Simulation summary

With GGA-PBEsol, we obtain for monoclinic Sn4S5Se3 in Cm an E_f of -0.4 eV per atom.